DFT results

| compound | space group | method | result |
|---|---|---|---|
| YAuZn2 | Cmcm, No. 63 | r2SCAN | distance between nearest zinc atoms 2.55 Å; NN Au–Zn separation 2.70 Å; NN Y–Au separation 2.94 Å |
| SrCeNi2Ge4 | Amm2, No. 38 | r2SCAN | NN Ni–Ge separation 2.31 Å; NN Ce–Ge separation 3.14 Å; NN Sr–Ge separation 3.20 Å |
| Y4Rh3 | I-43d, No. 220 | r2SCAN | NN Y–Rh separation 2.77 Å |
| Pr2CrO6 | C2/c, No. 15 | r2SCAN | NN Cr–O separation 1.63 Å; NN Pr–O separation 2.37 Å |
| RaCuScSe3 | Cmcm | r²SCAN+rVV10 | NN Cu–Se separation 2.42 Å; NN Sc–Se separation 2.70 Å; NN Ra–Se separation 3.32 Å |
| C8H8Cl2CuNO2 | P-1, No. 2 | r²SCAN+rVV10 | NN H–Cl separation 2.21 Å; NN Cu–Cl separation 2.23 Å |
| La4As2Cl3 | P-3m1 | r²SCAN+rVV10 | NN La–Cl separation 2.96 Å; NN La–As separation 2.99 Å |
| Fe4SnP12 | Im-3, No. 204 | r2SCAN | NN Fe–P separation 2.27 Å; NN Sn–P separation 3.00 Å |
| Ba2SnO2Se2 | I4/mmm, No. 139 | r2SCAN | NN Sn–O separation 2.22 Å; NN Sn–Se separation 2.63 Å; NN Ba–O separation 2.94 Å |
| Tl3Dy2AcTe6 | C2/m, No. 12 | r²SCAN+rVV10 | NN Dy–Te separation 3.09 Å; NN Ac–Te separation 3.28 Å; NN Tl–Te separation 3.36 Å |
| FrYbCuS3 | Cmcm, No. 63 | r²SCAN+rVV10 | NN Cu–S separation 2.26 Å; NN Yb–S separation 2.66 Å; NN Fr–S separation 3.60 Å |
| C20H15BrO3S | P21, No. 4 | r²SCAN+rVV10 | NN C–H separation 1.08 Å; NN C–O separation 1.22 Å; distance between nearest carbon atoms 1.34 Å; NN C–S separation 1.73 Å; NN C–Br separation 1.89 Å |
| CaPt2Ge | Cmcm, No. 63 | r2SCAN | NN Pt–Ge separation 2.52 Å; NN Ca–Ge separation 2.93 Å |
| Ni5IrZn4 | P4/mmm, No. 123 | r2SCAN | NN Ni–Zn separation 2.49 Å; NN Ni–Ir separation 2.58 Å |
| HoCoGa | Pnma, No. 62 | r2SCAN | NN Co–Ga separation 2.45 Å; NN Ho–Co separation 2.83 Å |
| La12Sn5S28 | P1, No. 1 | r²SCAN+rVV10 | NN Sn–S separation 2.35 Å; NN La–S separation 2.80 Å |
| YMgZr2N | P4/mmm | r2SCAN | NN Zr–N separation 2.27 Å; NN Y–N separation 2.41 Å; NN Y–Mg separation 3.21 Å |
| CaZnTi2O6 | C2/c, No. 15 | r2SCAN | NN Ti–O separation 1.79 Å; NN Zn–O separation 1.92 Å; NN Ca–O separation 2.39 Å |
| TlLa5Te4 | I4/m | r²SCAN+rVV10 | NN Tl–La separation 3.20 Å; NN La–Te separation 3.24 Å |
| Zr3RhCu2 | Cmmm, No. 65 | r2SCAN | NN Zr–Cu separation 2.78 Å; NN Zr–Rh separation 2.81 Å |
| GaAlBi | P21/m | r2SCAN | distance between nearest gallium atoms 2.64 Å; NN Ga–Al separation 2.67 Å; NN Ga–Bi separation 2.89 Å |
| Cr2NiPt9 | P4/mmm, No. 123 | r2SCAN | NN Ni–Pt separation 2.73 Å; distance between nearest platinum atoms 2.73 Å; NN Cr–Pt separation 2.74 Å |
| YMgZn4 | P6/mmm, No. 191 | r2SCAN | distance between nearest zinc atoms 2.48 Å; NN Mg–Zn separation 2.89 Å; NN Y–Zn separation 3.14 Å |
| K4PaPu3S8 | R-3m, No. 166 | r²SCAN+rVV10 | NN Pa–S separation 2.77 Å; NN Pu–S separation 2.83 Å; NN K–S separation 3.18 Å |